{"formula": "InGaZnO4", "sg": "P2/m", "case": "Mg on Zn's site next to W on In's site, Ga and Zn ordered in rows, charge +1, spin 1, on the In site with 6 O at a mean 2.19 Å, about C1 symmetry, nucleus: In with 6 O at 2.14 to 2.23 Å, 3.34 Å from the atom with the most spin", "xc": "HSE06", "remark": "sensitive to the k-mesh; the isotropic part lacks core polarization", "smallest-magnitude principal component of the indium-115 hyperfine interaction [MHz]": 229, "principal ¹¹⁵In hyperfine coupling constant of intermediate magnitude [MHz]": 230, "A(¹¹⁵In) principal value (largest in magnitude) [MHz]": 238}
{"formula": "ordered Mg0.75Cd0.25Te", "sg": "P-43m, #215", "case": "Nb on the Cd site, chemically ordered alloy", "xc": "r2SCAN+rVV10 with HSE06 band edges", "remark": "spin-orbit coupling matters here, and is left out; less sure for a partly filled d or f shell; the host's gap may be too narrow", "(+2/+1) CTL above the VBM [eV]": 0.34, "(+2/+1) CTL below the CBM [eV]": 2.41, "(+1/0) CTL above the VBM [eV]": 1.95, "(+1/0) CTL below the CBM [eV]": 0.80}
{"formula": "trinickel aluminide", "sg": "Pm-3m, #221", "case": "disorder due to antisite defects, long-range order parameter S = 0.74 (S = 1 fully ordered, S = 0 fully random), ferromagnetic starting moments", "xc": "PBEsol", "mass per unit volume [g/cm3]": 7.70, "volume change relative to the perfect crystal with the same number of lattice sites (uncertainty at least 0.5 percentage points) [%]": 0.8}
{"formula": "TS1 for Ti-O cleavage of Ti(OH)2F-OTi(OH)3 (TiO2 cluster model) by aqueous F⁻", "case": "3 further explicit waters, etchant at 1 mol/L, a path on which the metal first binds the new group; at this point: Ti-F forms", "xc": "B3LYP-D4/C-PCM", "magnitude of the imaginary vibrational frequency [cm⁻¹]": 125}
{"formula": "reaction Al(N(CH3)2)2* → Al(N(CH3)2)* + N(CH3)2* on Al/Rh-terminated RhAl(110) precovered with 11.9 Al per nm²", "case": "slab cell with a surface area of 1.01 nm²", "xc": "rev-vdW-DF2", "remark": "this method puts whole depositions too far uphill", "surface reaction energy ΔE, each adsorbate in its own cell [eV]": -0.30}
{"formula": "single W adatom on the Cu(111) surface alloy with 25 at.% Mg in the outermost layer", "xc": "transition-state theory on PBEsol with r2SCAN+rVV10's prefactor", "remark": "not checked against measurements; functionals disagree on its spin; the added element's arrangement is assumed", "single-path hopping rate in the most favourable direction at 25 °C [s⁻¹]": 0.00027, "single-path hopping rate in the most favourable direction at 100 °C [s⁻¹]": 0.43, "single-path hopping rate in the most favourable direction at 250 °C [s⁻¹]": 2000, "single-path hopping rate in the most favourable direction at 400 °C [s⁻¹]": 210000}
{"formula": "theta-alumina", "case": "defect pair of H at an interstitial site and Ga on the Al site, q = +1, point group C1", "xc": "RPBE at r2SCAN's lattice", "shortest H–O bond length at the defect (100-site supercell, single k-point) [Å]": 1.096, "H···O distance from the defect's H to the nearest acceptor it faces (100-site supercell, single k-point) [Å]": 1.347}
{"formula": "wurtzite ZnS with Cd on 4.17% of the cation sites", "case": "stress-free, one quasi-random Zn46Cd2S48 cell, lowest unconstrained path found for polarization reversal in 48 formula units", "xc": "PBEsol", "remark": "not checked against measurements", "energy barrier to polarisation reversal, ΔEb [meV per formula unit]": 78.5}
{"formula": "C", "sg": "Fd-3m", "case": "S on C's site, net spin 0 μB at charge +2 and 1 μB at charge +1", "xc": "HSE06", "(+2/+1) CTL above the VBM [eV]": 2.47, "(+2/+1) CTL below the CBM [eV]": 2.82}
{"formula": "Ir(CO)* → Ir* + CO* on the Al/Ir-terminated IrAl(110) surface with 6.8 Al(CH3) nm⁻² preadsorbed", "case": "slab cell with a surface area of 1.02 nm²", "xc": "harmonic transition-state theory on RPBE//rev-vdW-DF2", "remark": "the barrier may be too high, as the path starts above the reactants' lowest state", "log10(kf/s⁻¹) at 200 °C": -22.2, "log10(kf/s⁻¹) at 300 °C": -16.1, "log10(kf/s⁻¹) at 400 °C": -11.9}
{"formula": "reaction SiH3CH3* → SiH2CH3* + H* on Si-terminated MnP-type RhSi(011) (axes b < a < c) precovered with 20.2 Rh per nm²", "case": "slab cell with a surface area of 1.58 nm²", "xc": "rev-vdW-DF2", "remark": "the saddle has no imaginary mode on a rigid slab; the saddle is mainly another motion than the bond's breaking; further bonds break past the saddle", "r(Si···H) of the scissile bond in the transition structure [Å]": 1.74, "transition-state net Bader charge of the adsorbate [e]": 0.39, "ZPE correction to Ea,fwd [eV]": -0.03}
{"formula": "near-interface H interstitial in SiO2/Si(110)", "case": "z = 4.4 Å into a-SiO2 (z = 0 at interface 1), nearest bonded atoms 1 O at q = +1 and 1 Si at q = -1", "xc": "HSE06", "remark": "one site in one model; its rebonding leaves an atom further out short of a bond", "total spin magnetization in charge state -1 [μ_B]": 0.00, "nearest-neighbor distance of the H atom, to Si, charge state -1 [Å]": 1.486, "net atomic charge on the H atom from IAO population analysis, charge state -1 [e]": -0.21}
{"formula": "amorphous GaZnO_x (Ga/Zn = 5/1)", "case": "Ga atom (bonded to 4 O; 2.66 Å from the defect) at interstitial H (charge -1; as a hydroxyl; nearest metals Ga at 2.2 Å, Zn at 2.5 Å, Ga at 2.5 Å, Ga at 2.7 Å and Ga at 3.1 Å)", "xc": "HSE06 on r2SCAN geometries", "remark": "such values missed their lab check; a learned potential made the glass; metals trap two of the electrons; includes a lasting rearrangement of the glass", "⁷¹Ga quadrupolar coupling constant C_Q [MHz]": 16.5}
{"formula": "single Bi adatom on bare CoSi2(111), ending in a Si-Co-Si trilayer", "xc": "transition-state theory on r2SCAN+rVV10", "remark": "this method missed its lab check on barriers", "single-path hopping rate in the most favourable direction at 25 °C [s⁻¹]": 43, "single-path hopping rate in the most favourable direction at 100 °C [s⁻¹]": 5700, "single-path hopping rate in the most favourable direction at 250 °C [s⁻¹]": 1.5e+06, "single-path hopping rate in the most favourable direction at 400 °C [s⁻¹]": 3.3e+07}
{"formula": "In2O3 (amorphous)", "case": "O atom (bonded to 3 In at 2.08 to 2.16 Å), quenched sample no. 6, free of defects", "xc": "r2SCAN with semicore states", "remark": "such values missed their lab check; a learned potential made the glass", "¹⁷O quadrupolar coupling constant C_Q [MHz]": 6.41}
{"formula": "TS1 for HF cleavage of the Si-C bond in Si(OH)3-CH3, a cluster model of low-k organosilicate glass, in water", "case": "no further explicit waters, etchant at 1 mol/L, associative path; at this point: Si-F forms and H transfer", "xc": "B3LYP-D4/C-PCM", "d(Si–C) for the bond to the leaving group [Å]": 1.839, "magnitude of the imaginary vibrational frequency [cm⁻¹]": 306, "Si-F distance (forming bond) [Å]": 2.226, "angle between the forming bond and the leaving-group bond [°]": 86}
{"formula": "clean W(110)", "case": "surface W atom (bonded to 10 W, and to 3 C of the adsorbate; 0.1 Å above the adsorbate-free surface's top heavy atom) beside intact adsorbed benzaldehyde, adsorbate coverage of 0.88 per nm²", "xc": "r2SCAN on r2SCAN+rVV10 geometries", "ground-state partial charge on W from Bader analysis [e]": 0.33, "q_Bader(W) with the core hole (hole charge included) [e]": -0.27}
{"formula": "zinc-blende-phase Zn0.67Mg0.33O alloyed with Se on 4.17% of the anion sublattice", "case": "cell and ions relaxed to zero stress, single Zn32Mg16O46Se2 SQS cell", "xc": "r2SCAN+rVV10", "volume per cation [Å³]": 24.07}
{"formula": "p(2×2)-O on Ru(0001) at a quarter monolayer in hcp hollows", "case": "band of the antisymmetric Ru-O stretch of O bonded to three Ru and Si (one mode per cell) at the reacting site after the step SiMe3(NMe2) → SiMe3* + NMe2*, 1.0 nm² per periodic cell", "xc": "PBEsol", "remark": "such values missed their lab check in r2SCAN+rVV10; the product may have lower forms", "ω_harm [cm⁻¹]": 321}
{"formula": "amorphous Ga2O3", "case": "Ga atom (bonded to 5 O; 3.10 Å from the defect) at interstitial H (charge -1; as a hydroxyl; nearest metals Ga at 2.3 Å, Ga at 2.5 Å, Ga at 2.7 Å, Ga at 2.8 Å and Ga at 3.0 Å)", "xc": "HSE06 on r2SCAN geometries", "remark": "such values missed their lab check; a learned potential made the glass; metals trap two of the electrons; includes a lasting rearrangement of the glass", "⁷¹Ga quadrupolar coupling constant C_Q [MHz]": -12.2}
{"formula": "rutile GeO2", "sg": "P42/mnm", "case": "As on Ge's site next to F on O's site, charge +1, spin 1/2, about Cs symmetry, nucleus: F with 2 Ge at 1.92 to 1.98 Å, part of the defect, 2.25 Å from the atom with the most spin", "xc": "HSE06", "remark": "this charge is never the stable one; in a test radical the isotropic part was over 25% off the all-electron value", "¹⁹F isotropic hyperfine interaction A_iso [MHz]": 515, "¹⁹F dipolar hyperfine coupling T (A∥ = A_iso + 2T) [MHz]": 93.8}
{"formula": "layered hexagonal Zn0.67Mg0.33O with Ce donors on 4.17% of the cation sublattice and compensating metal-site vacancies on 4.17% of it, flat layers imposed", "case": "cell and ions relaxed to zero stress, single Zn28Mg16Ce2O48 SQS cell", "xc": "PBEsol", "remark": "the same calculation in HSE06 missed its lab check", "theoretical VBM–CBM gap (counting any defect levels) [eV]": 1.34}
{"formula": "amorphous InGaO_x (In/Ga = 2/1)", "case": "In atom (bonded to 6 O at 2.03 to 2.57 Å), quenched sample no. 8, free of defects", "xc": "LAK on r2SCAN geometries", "remark": "such values missed their lab check, which had only other elements; a learned potential made the glass", "C_Q (e²qQ/h) of ¹¹⁵In [MHz]": -385}
{"formula": "amorphous In-Ga oxide (In:Ga = 1:1)", "case": "In atom (bonded to 5 O; 2.91 Å from the defect) at an O vacancy holding one H (charge +1; as H on metal; the missing O was bonded to 2 In and 2 Ga; nearest metals Ga at 2.1 Å, In at 2.2 Å, Ga at 2.4 Å, In at 2.9 Å and In at 3.4 Å)", "xc": "r2SCAN", "remark": "not checked against measurements; a learned potential made the glass; the structure isn't a minimum in HSE06; without the cell's charged background, about 0.2 eV higher per unit of positive charge; with the core hole its sign may differ", "In 1s binding energy shift in the initial-state approximation, relative to the In mean in the pristine film [eV]": -0.09, "initial-state In 1s core-level shift (CLS) from the same atom's binding energy in the pristine structure [eV]": 0.01}
{"formula": "surface reaction SiH2Cl2(ads) → SiHCl2(ads) + H(ads) on Co/Si-terminated CoSi(100) initially covered with CO at 3.4 per nm²", "case": "slab cell with a surface area of 1.17 nm²", "xc": "r2SCAN+rVV10//rev-vdW-DF2", "remark": "the same calculation in rev-vdW-DF2 missed its lab check on clean surfaces' barriers; the slab's lower magnetic state isn't used", "activation barrier relative to the adsorbed reactant [eV]": 0.34, "reverse activation barrier from the separately adsorbed products [eV]": 0.36, "ETS − E(gas-phase reactant) [eV]": -1.64}
{"formula": "Si,Ce-codoped polar orthorhombic ZrO2 (Pca2₁) with 3.12% Si and 3.12% Ce on the cation sites", "case": "cell and ions relaxed to zero stress, single Zr30SiCeO64 SQS cell", "xc": "r2SCAN+rVV10", "volume per cation [Å³]": 34.00, "mean polar off-site displacement of the anion sublattice from fluorite [Å]": 0.254}
{"formula": "a Si vacancy with added 4 H near the interface of SiO2 on 4H-SiC(11-20)", "case": "2.3 Å into the 4H-SiC from interface 1", "xc": "HISS", "remark": "one site in one model; the defect moves or rebonds away from this site; its rebonding leaves an atom further out short of a bond; not checked against measurements", "ΔE_rxn of passivation by atom exchange with molecular H2 (< 0 if exothermic, mid-gap Fermi level in 4H-SiC) [eV]": -5.93}
{"formula": "amorphous GaZnO_x (Ga/Zn = 1/5)", "case": "O atom (bonded to 2 Ga and 2 Zn; to 2 Ga and 1 Zn without the defect; 3.54 Å from the defect) at interstitial H (charge -1; as a hydroxyl; nearest metals Zn at 2.4 Å, Zn at 2.6 Å, Zn at 2.7 Å, Zn at 2.7 Å and Zn at 2.7 Å)", "xc": "r2SCAN", "remark": "such values missed their lab check; a learned potential made the glass; metals trap two of the electrons, and in HSE06 such forms are almost never as stable as charge +1; includes a lasting rearrangement of the glass", "¹⁷O quadrupolar coupling constant C_Q [MHz]": 3.44, "EFG asymmetry parameter η": 0.38}
{"formula": "H abstraction from SiH4* forming SiH3* and H* on Ir(111) functionalized with 1.9 acac per nm²", "case": "1.61 nm² cell, acac: acetylacetonate", "xc": "harmonic transition-state theory on rev-vdW-DF2", "remark": "this method missed its lab check on clean surfaces' barriers; an adsorbed state may be short-lived; it may split as it lands; the path may rise further; only an estimate, as no saddle converged", "log10(kf/s⁻¹) at 200 °C": 9.2, "log10(kf/s⁻¹) at 300 °C": 9.6, "log10(kf/s⁻¹) at 400 °C": 9.9}
{"formula": "amorphous InGaZnO_x (In/Ga/Zn molar ratio 2/3/1)", "case": "O atom (neighbours Ga at 1.82 Å (which has 4 O), Zn at 1.94 Å (4 O), In at 2.13 Å (5 O)), undefected host, quenched structure no. 5, broadening width 1 eV, energies corrected to reproduce the experimental peak in ZnO", "xc": "r2SCAN with a full core hole", "remark": "not checked against measurements; a learned potential made the glass", "maximum cross-section σ_max of the 1st of 2 O K-edge absorption peaks [Mb]": 0.97, "oxygen K-edge photoabsorption cross section at peak 2 of 2 [Mb]": 0.95}
{"formula": "Ga:CdS in the wurtzite (P6₃mc) phase at [Ga] = 1.2×10²¹ cm⁻³ (6.25% of the Cd sites)", "case": "periodically arranged neutral impurities, cell dimensions from r2SCAN+rVV10 for the undoped crystal, no spin-orbit interaction", "xc": "TASK on r2SCAN geometries", "remark": "the same calculation in HSE06 missed its lab check; the mass is rough, as the band is strongly mixed", "electron optical effective mass [m0]": 0.515, "ħω_p [eV]": 1.83}
{"formula": "polar orthorhombic (Pca21) HfO2 with Y on 6.25% of the cation sites and compensating vacancies on 1.56% of the O sites", "case": "(111) film at +3% biaxial strain, one quasi-random Hf30Y2O63 cell, uniform polarization reversal through the tetragonal structure", "xc": "PBEsol", "remark": "not checked against measurements; the tetragonal structure is no minimum here, so the path may pass by others", "energy barrier to polarisation reversal, ΔEb [meV per formula unit]": 30.2, "E_reversed − E_initial (dopants fixed in place) [meV per formula unit]": 11.8, "c-axis spontaneous polarization, half the polarization change on switching [μC/cm²]": 39.3}